chlorine in fcc copper at the (111)/(-1-15)[1-10] asymmetric tilt boundary (Σ = 9), area per solute atom of 1.00 nm² by r²SCAN (remark: not checked against measurements) → E(solute at its most stable site on either fracture surface) − E(solute on a substitutional site in bulk Cu) -4.10 eV